Calculated properties

Experiment gives GaS (phase not stated) a band gap of 2.5 eV (indirect, bulk). We ran HSE06+D3 on the gallium sulfide GaS (C2/m) and found that its calculated energy gap is 2.87 eV.
When the bismuth niobium telluride Bi2Nb3Te5 (I-43m) (temperature: 300) is calculated with r2SCAN+rVV10, the LTC in the direction of easiest heat flow at room temperature from the phonon Boltzmann equation at the r2SCAN level is 6.99 W/mK, the fractional four-phonon contribution to the inverse lifetime of heat-carrying phonons at room temperature from Boltzmann transport theory at the r2SCAN level is 1.3 %, the κ-weighted median phonon MFP (r2SCAN, BTE, 300 K) is 116.9 nm, the r2SCAN-BTE κ_l ∥ a at room temperature is 6.99 W/mK, the b-axis lattice thermal conductivity at room temperature from the Boltzmann transport equation with r2SCAN is 6.99 W/mK and the c-axis κ_lat at room temperature from first-principles Boltzmann transport (r²SCAN) is 6.99 W/mK.
We ran r2SCAN+U on the lanthanum yttrium nickel oxide LaYNi2O7 (Imma) and found that its atomic volume is 11.4 Å³/atom.
We ran r2SCAN meta-GGA on the K-Na-Cu-Au compound K8Na6Cu30Au15 (P4/mmm) (wavelength: 633, thickness: 10) and found that its smallest principal value of ħω_p is 1.00 eV, its ω_p,mid/ω_p,max (principal values) is 1, its width of the transparency window above the lowest plasmon is 0.00 eV, its reflectivity R(λ = 633 nm) is 32 %, its LSPR quality factor −ε′/ε″ (λ = 633 nm) is 0.00 and its lightness index L* is 68.
We ran r2SCAN+rVV10 on Hf(CN2)2 (Pnnm) and found that its ΔE_f is -0.60 eV atom⁻¹.
When the (10-10) facet of Pt-Be-Al compound PtBe4Al (P-6m2) is calculated with r2SCAN meta-GGA, the γ_surf is 1.44 J/m2.
When TlNbO2F2 (Pc) is calculated with a fit to the RPA's screening (on r2SCAN's bands), the reciprocal screening length is 1.30 Å⁻¹.
When LuBiS3 (Pnma) is calculated with r2SCAN meta-GGA, the shear modulus G is 30 GPa and the Young's modulus is 77 GPa.
When the Ca-Mg-Sn-Bi compound CaMg4SnBi2 (Amm2) is calculated with AMSET without the carriers' screening of phonons (r2SCAN's bands fitted to HSE06's, with spin-orbit coupling), the electron mobility at 900 K (AMSET) is 38 cm²/Vs, the n-type PF_max at 900 K calculated with AMSET is 23.2 μW/(cm K²), the Seebeck coefficient calculated with AMSET at 900 K and an electron concentration of 10¹⁹ cm⁻³ is -119 uV/K, the maximum n-type thermoelectric figure of merit at 900 K for an assumed κ_L is 0.79, the AMSET electron mobility along the second-best axis at 900 K is 42 cm²/Vs and the 1/τ_POP (electrons, pure crystal, 900 K) is 126.9 per ps.
When the iron selenide Fe3Se (P4/nmm) is calculated with r2SCAN meta-GGA (remark: the magnetic order is undecided), the magnetization M is 2.06 Bohr magnetons per atom.
We ran full matrix elements in PBEsol, on HSE06's bands on the thulium silver telluride TmAgTe2 (P-3m1) and found that its hole mobility calculated with full matrix elements is 150 cm²/Vs.
When Ba4GaAl5MoO16 (I-4m2) is calculated with DFT (PBEsol), the ΔE_f is -2.86 eV atom⁻¹.
We ran optB86b-vdW on the lead arsenide Pb3As2 (R-3m) and found that its calculated energy gap is 0.00 eV.
We ran r2SCAN meta-GGA on ThHO (F-43m) and found that its atomic volume is 14.4 Å³/atom.
We ran DFT (PBEsol) on the (10-11) facet of Nb-Ru-Rh-Ga compound NbRu3RhGa3 (R-3m) and found that its γ_surf is 2.09 J/m2.
When the barium copper oxide BaCu2O4 (Fmmm) (temperature: 300) is calculated with r2SCAN+U, the lattice thermal conductivity along the most conductive direction at room temperature (BTE, r2SCAN+U) is 31.87 W/mK, the average lattice thermal conductivity of the isotopically pure crystal at room temperature (BTE, r2SCAN+U) is 14.20 W/mK, the 4-phonon to total scattering rate ratio τ_4ph⁻¹/τ_tot⁻¹ for heat-carrying modes (phonon BTE, r2SCAN+U, 300 K) is 10.8 %, the MFP above which phonons contribute half of κ_L at room temperature from the Boltzmann transport equation with r²SCAN+U is 17.7 nm, the a-axis lattice thermal conductivity κ_lat at room temperature (r2SCAN+U, phonon BTE) is 31.87 W/mK and the κ_lat,b (300 K, BTE, r²SCAN+U) is 4.05 W/mK.